[LAK on r2SCAN geometries] amorphous Ga-Zn oxide (Ga:Zn = 5:1), defect-free (remark: such values missed their lab check; a learned potential made the glass): ¹⁷O NMR quadrupolar coupling C_Q (mean absolute value, averaged over 8 melt-quench models) = 4.64 MHz, ¹⁷O ⟨abs(C_Q)⟩ (min over 8 quenched cells) = 4.47 MHz, largest site-averaged ¹⁷O C_Q magnitude among 8 quenched models = 4.90 MHz, sample-to-sample 1σ of the mean ¹⁷O quadrupolar coupling strength C_Q, 8 quenched samples = 0.16 MHz, mean size of the quadrupole coupling C_Q of ⁶⁷Zn, mean over 8 quenched samples = 21.1 MHz, mean size of the quadrupole coupling C_Q of ⁶⁷Zn, lowest of 8 quenched samples = 18.1 MHz
[r²SCAN] amorphous In-Ga-Zn-O (In:Ga:Zn = 2:1:3), 90 O atoms, quenched structure 5, no defects (remark: such values missed their lab check; a learned potential made the glass): ¹⁷O C_Q magnitude averaged over all sites = 3.18 MHz, ⟨abs(C_Q)⟩ of ¹⁷O over the 31 sites with 3 metal–O bonds each = 4.57 MHz, ⟨abs(C_Q)⟩ of ¹⁷O over the 58 sites with 4 metal–O bonds each = 2.48 MHz
[HSE06 on r2SCAN geometries] Ga2O3 with an amorphous structure, 108 O atoms, quenched structure 8, no defects (remark: such values missed their lab check; a learned potential made the glass): ¹⁷O C_Q magnitude averaged over all sites = 5.33 MHz, ⟨abs(C_Q)⟩ of ¹⁷O over the 102 sites with 3 metal–O bonds each = 5.43 MHz, ⟨abs(C_Q)⟩ of ¹⁷O over the 5 sites with 4 metal–O bonds each = 3.08 MHz
[HSE06 on r2SCAN geometries] amorphous Ga-Zn oxide (Ga:Zn = 1:5), 78 O atoms, defect-free, quenched sample 4 (remark: such values missed their lab check; a learned potential made the glass): ¹⁷O C_Q magnitude averaged over all sites = 3.15 MHz, ⟨abs(C_Q)⟩ of ¹⁷O over the 25 sites with 3 metal–O bonds each = 4.64 MHz, ⟨abs(C_Q)⟩ of ¹⁷O over the 53 sites with 4 metal–O bonds each = 2.44 MHz